r²SCAN predicts that cleavage along a (10-10) plane decorated with H interstitials in gallium(III) nitride (GaN) (space group P6<sub>3</sub>mc, No. 186) (wurtzite, 12.09 H atoms/nm² (2 per primitive surface cell), charge-neutral supercell, cleaved across an interlayer spacing of 1.84 Å, both faces terminated by Ga and N) (remark: the guests' form in the crystal is probably only metastable) has a largest atomic magnetic moment (at a rigid opening of 1.4 Å) of 0.16 μB, a largest atomic magnetic moment (at a rigid opening of 2.2 Å) of 0.23 μB and a largest atomic magnetic moment (rigidly separated, far apart) of 0.24 μB. PBEsol on rescaled r²SCAN geometries gives an unsupported 1.48-nm-thick nanosheet with (0001) faces, made of vanadium disilicide (VSi<sub>2</sub>) (space group P6<sub>2</sub>22, No. 180) (7-layer slab) a largest atomic magnetic moment of 1.02 μB, a lowest atomic magnetic moment (negative if opposed to the largest) of -0.01 μB and a net sum of the atomic magnetic moments (per 21-atom cell) of 2.34 μB.